MS2 run on AlSiP (space group P3m1) finished: cell volume per atom = 20.5 Å³ per atom
PET-OMat-S (machine-learned potential) run on AlAsO6Sr2 (space group Fm-3m, No. 225), +2% strain applied along the [111] axis finished: cell volume per atom = 11.3 Å³ per atom
PBEsol run on AlC2V3 (space group P63/mmc, No. 194) finished: electron-phonon resistivity at 300 K = 20.8 micro-ohm cm
r2SCAN run on GaInN2 (space group R3m, No. 160) finished: cell volume per atom = 13.5 Å³ per atom
WC run on CoCuIn2 (space group P4/mmm, No. 123) (remark: not the ground state) finished: electronic DOS in a window of about ±0.2 eV centered on the Fermi energy = 0.429 states/eV per atom, avg. Fermi velocity v_F = 5.519 10⁵ m/s, degree of spin polarisation around E_F = -19.00 %, maximum spin magnetic moment on a single atom = 0.767 μB
r2SCAN run on F4NbRb2 (space group I4/mmm, No. 139) finished: electronic DOS in a window of about ±0.2 eV centered on the Fermi energy = 0.771 states/eV per atom
evGW0@r²SCAN run on AgHg2AlTe4 (space group I-42m) finished: computed bandgap energy = 0.90 eV
HSE06 run on Ga2AlAs3 (space group P3m1), +3.6% biaxial strain in the (0001) plane (remark: without LO-TO splitting) finished: highest Γ-point phonon frequency = 372 cm⁻¹